DFT results

A Ga atom (bonded to 4 O at 1.81 to 1.88 Å) in a-In–Ga–Zn–O with cation ratio In:Ga:Zn = 3:1:1 (sample 8, generated by quenching, no defect introduced) was studied in DFT (r2SCAN) (remark: such values missed their lab check; a learned potential made the glass), where its ⁷¹Ga quadrupolar coupling constant C_Q equals -14.4 MHz and its EFG asymmetry parameter η equals 0.41.

Within DFT (r2SCAN), a struck Al lattice atom in aluminum antimonide (F-43m) (one simulation of a primary knock-on atom with 4 bonds to antimony, 0 K cell of 144 atoms, launched with 14.3 eV roughly 3° off [100] and 53° from head-on toward a bonded neighbor, launch line passing 2.0 Å from the antimony atom 4.7 Å ahead) (remark: not checked against measurements; run without spin, though a magnetic state lies lower) is found to have a stored energy of the relaxed damage of 4.79 eV.

The reaction Zr* + 4 F* + 4 Htfac(g) → Zr vacancy + Zr(tfac)4(g) + 4 HF(g) (tfac = trifluoroacetylacetonate) at a top Zr atom (originally bonded to 6 F; already out on the surface, 6.4 Å from its lattice site) on surface-fluorinated monoclinic ZrO2(-111) (F coverage: 18.0 atoms/nm²) (1.33 nm² supercell with the surface rebuilt) was studied in HSE06-D3(BJ)//r²SCAN+rVV10 (remark: r2SCAN+rVV10 missed its lab check on which materials etch; the surface has many rebuilt forms, and lower ones may exist; the surface is metastable, as it has a lower form), where its overall energy of reaction per atom etched equals 2.33 eV.

The reaction GeCl3* → GeCl2* + Cl* (decomposition of an adsorbed fragment; the group's Cl moves to a surface Si atom that is two bonds from its site, and its Ge atom bonds to a surface Si atom that is two bonds from its site) at the two atoms of one dimer (Si-GeCl3 and Si-Cl) on Si(001) 2×1 surface without co-adsorbates (lateral cell area of 2.36 nm²) was studied in r²SCAN+rVV10 (remark: the surface rearranged as it relaxed), where its ZPE correction to Ea (initial state of the path as reference) equals -0.01 eV.

Within DFT (r2SCAN), an O vacancy in amorphous In-Si-Zn oxide (In:Si:Zn = 3:1:2) (mean over sites) (remark: a learned potential made the glass; not checked against measurements; the RPA puts such levels lower in energy; leaves out sites that trap nothing, so probably too deep for the whole film; some of its traps are shallow in r2SCAN, and may ionise in a larger cell) is found to have a charge-state transition level (0/2+) under the CBM of -0.42 eV, a +2/0 defect level depth below the conduction band edge (positive = below EC), after any hop to a lower-energy site in each charge state of -0.45 eV and a +2/0 transition level below the conduction band, with both charges kept at one site of -0.20 eV.

Within RPBE on r²SCAN geometries, an Li atom occupying an Ta site in amorphous Ru37Ta37N26 (site average) (remark: not checked against measurements; a learned potential made the glass; only 2 sites gave a value) is found to have a substitution energy with bulk Li and bulk Ta as reference states of 1.04 eV.

the reaction Al(C2H5)2(EtCp)* → Al(C2H5)(EtCp)* + C2H5* on Al/Ru-terminated RuAl(110) was studied in optB88-vdW//rev-vdW-DF2 (remark: the same calculation in rev-vdW-DF2 missed its lab check; an adsorbate's ring lies on the surface, and has nearly left its metal), where its forward barrier Ea,fwd, referenced to the adsorbed reactant equals 0.08 eV.

Within LAK on r²SCAN geometries, a Zn atom (bonded to 4 O; 3.72 Å from the defect) at interstitial H (charge -1; as H on metal; nearest metals In at 1.7 Å, Zn at 1.8 Å, In at 2.1 Å, In at 3.3 Å and In at 3.4 Å) in non-crystalline In-Zn oxide of metal composition In:Zn = 2:1 (remark: such values missed their lab check; a learned potential made the glass; usually not the lowest form at this charge) is found to have a QCC C_Q for Zn-67 of 42.7 MHz.

Within hybrid DFT (HSE06), Ga vacancy point defect near the junction of GaN(0001) and Al0.25Ga0.75N lattice-coherent with it in the plane (GaN side of interface 1, the Ga-face (0001) of GaN facing Al0.25Ga0.75N, 6.2 Å in, 4 N neighbours) (remark: one site in one model) is found to have a net spin magnetic moment in charge state -3 of 0.00 Bohr magnetons and a d(N–N), shortest across the vacancy in the -3 charge state of 3.49 Å.

Within PBEsol + spin-orbit coupling + Landauer transport, the Σ59 (7-13)[11-2] symmetric tilt grain boundary in rock-salt HfN (remark: the same calculation in r2SCAN missed its lab check on pure metals' clean boundaries) is found to have a resistance-area product of 1.65 fΩ m², a mean electron reflectance of 64.3 % and a Landauer conductance per unit area of 0.3903 ×10¹⁵ S/m².

the gas-phase ligand exchange WOF4 + Al(CH3)2Cl → WOClF3 + Al(CH3)2F was studied in collision-limit rate theory on PBE0-D3(BJ)//ωB97X-D3(BJ) (remark: not checked against measurements; no saddle was found, and the real rate may be far lower; a second search found a slower path, over a saddle), where its base-10 logarithm of an upper limit to the limiting high-pressure rate constant k∞ in cm³ molecule⁻¹ s⁻¹ at 100 °C equals -9.7, its base-10 logarithm of an upper limit to the limiting high-pressure rate constant k∞ in cm³ molecule⁻¹ s⁻¹ at 200 °C equals -9.6, its base-10 logarithm of an upper limit to the limiting high-pressure rate constant k∞ in cm³ molecule⁻¹ s⁻¹ at 300 °C equals -9.6 and its base-10 logarithm of an upper limit to the limiting high-pressure rate constant k∞ in cm³ molecule⁻¹ s⁻¹ at 400 °C equals -9.6.

Within HSE06-D3//r²SCAN+rVV10, W(NtBu)2(NMe2)2 adsorbed on bare In0.5Ga0.5As(110) (coverage 0.51 per nm², intact) (remark: the same calculation in r2SCAN+rVV10 missed its lab check; the alloy is an ordered stand-in) is found to have an adsorption energy (negative if bound) of -1.74 eV.

gaseous MnCp(CO)2(OH2) (name: aquadicarbonyl(cyclopentadienyl)manganese) was studied in ωB97X-D3(BJ), where its distance from the Mn centre to the nearest ligand C atom equals 1.788 Å, its longest Mn(center)–C(ligand) distance equals 2.167 Å, its centre-to-ligand Mn–O distance equals 2.149 Å, its θ_C-Mn-C equals 93 °, its C–Mn–Ct angle (Ct = cyclopentadienyl centroid) equals 123 ° and its C–Mn–O angle equals 96 °.

Within hybrid DFT (HSE06), a near-interface V_Si at SiO2/relaxed Si0.25Ge0.75(001) (at a depth of 2.4 Å in the Si0.25Ge0.75 from interface 1, with 2 Ge + 2 Si as nearest neighbors) (remark: one site in one model) is found to have a net spin magnetic moment in charge state 0 of 0.00 Bohr magnetons and a shortest Si-Ge internuclear distance across the vacancy with the defect in charge state 0 of 2.72 Å.

Within rev-vdW-DF2//r²SCAN+rVV10, the reaction N-H* + RuCp2 → N-Ru(C5H5)* + CpH (first ligand exchange) on β-Si3N4(0001) with 6.0 NH2 and 6.0 NH per nm² (1.50 nm² cell) (remark: r2SCAN+rVV10 missed its lab check on barriers; the path ends above the lowest product, and the step's own rise may be far lower) is found to have an energetic span of the reaction path, desorption included (largest rise from any state to a later one) of 3.07 eV.

an Pd-atom interstitial in amorphous SiCN:H film material with hydrogen concentration of 39 at.% (charge: 0, configurational average over supercells) was studied in PBEsol on r²SCAN geometries (remark: not checked against measurements; the glass is a bond-switching model), where its overall barrier to travel 10 Å from the most stable position equals 1.43 eV.